Si on Al's site at the antiphase boundary on (110) in NiAl (space group Pm-3m) (with a shift of 1/2[1-11], after sliding sideways from the ideal structure) was studied in RPBE on r2SCAN geometries (remark: not checked against measurements), where its ΔE_seg (site adjacent to the fault plane, nearest position, negative = segregation favored) equals -0.189 eV.
Ir replacing Ru at the coherent twin interface with (101̄2) twin plane in Ru (space group P6₃/mmc) was studied in DFT (r2SCAN) (remark: not checked against measurements), where its segregation energy E_seg at the fault-plane site with the smaller atomic volume, negative if segregation is favourable equals 0.070 eV and its ΔE_seg (most favorable site near the fault, negative = segregation favored) equals 0.016 eV.
Within HSE06 on r2SCAN geometries (VASP), substitutional Hf on the C site at the (111) intrinsic stacking fault in C (space group Fd3̄m) (charge state 0) (remark: not checked against measurements) is found to have a ΔE_seg (site adjacent to the fault plane, nearest position, negative = segregation favored) of -1.023 eV.
Au_Rh at the unstable stacking fault along the 1/6[112̄] slip path on (111) in Rh (space group Fm3̄m) was studied in PBEsol on r2SCAN geometries (remark: not checked against measurements), where its ΔE_seg (site adjacent to the fault plane, nearest position, negative = segregation favored) equals -0.176 eV.
Within PBEsol on r2SCAN geometries, a single N vacancy at the (0001) deformation fault (I2) in InN (space group P6₃mc) (charge state +1) (remark: not checked against measurements) is found to have a dopant segregation energy at the site closest to the fault plane, taken from the side of the polar fault with the lower dopant energy, negative values meaning segregation is favored of 0.061 eV and a minimum segregation energy over sites near the planar fault, for the side of the polar fault on which the defect has the lower energy, negative if bound to the fault of 0.014 eV.
Al_Si at the (110) APB in SiC (space group F4̄3m) (after in-plane rigid-body translation from the ideal configuration, in the -1 charge state) was studied in DFT (r2SCAN) (remark: not checked against measurements; the reference site may not be converged), where its ΔE_seg (site adjacent to the fault plane, nearest position, negative = segregation favored) equals 0.645 eV and its ΔE_seg (most favorable site near the fault, negative = segregation favored) equals -0.045 eV.
Ru in place of one Ni atom 0.7 Å below the Ni-terminated δ-Ni2Si(100) surface (axes b < a < c) was studied in rev-vdW-DF2 (remark: this method missed its lab check on pure metals), where its ΔE_seg (this site minus the equivalent site at 3.8 Å depth) equals 0.36 eV.
Within RPBE on r2SCAN geometries, Be_Cu at the unstable stacking fault along the 1/2[11̄0] slip path on (110) in Cu (space group Fm3̄m) (remark: not checked against measurements) is found to have a ΔE_seg (site adjacent to the fault plane, nearest position, negative = segregation favored) of -0.337 eV.
Within HSE06 on r2SCAN geometries, substitutional Se on the As site at the (111) intrinsic stacking fault in AlAs (space group F4̄3m) (charge state +1) (remark: not checked against measurements) is found to have a dopant segregation energy at the site closest to the fault plane, taken from the side of the polar fault with the lower dopant energy, negative values meaning segregation is favored of 0.026 eV and a minimum segregation energy over sites near the planar fault, for the side of the polar fault on which the defect has the lower energy, negative if bound to the fault of 0.001 eV.
substitutional Br on the Ti site 4.2 Å below the Si-terminated C49-TiSi₂(021) surface (axes a < c < b, Br relaxes off the site) was studied in RPBE on rescaled rev-vdW-DF2 geometries (remark: the same calculation in rev-vdW-DF2 missed its lab check on pure metals; the real surface would probably be partly covered by its own adatoms; reference state: metastable, as a structure with a displaced host atom lies over 1 eV lower), where its ΔE_seg (this site minus the equivalent site at 4.5 Å depth) equals 0.13 eV.
Within PBEsol on r2SCAN geometries, La replacing W at the coherent twin interface with (112) twin plane in W (space group Im3̄m) (remark: not checked against measurements) is found to have a ΔE_seg (site adjacent to the fault plane, nearest position, negative = segregation favored) of -0.176 eV and a ΔE_seg (most favorable site near the fault, negative = segregation favored) of -0.671 eV.
Within PBEsol on r2SCAN geometries, Ta on Ti's site at the I2 stacking fault on (0001) in Ti (space group P63/mmc) (remark: not checked against measurements) is found to have a ΔE_seg (site adjacent to the fault plane, nearest position, negative = segregation favored) of -0.166 eV.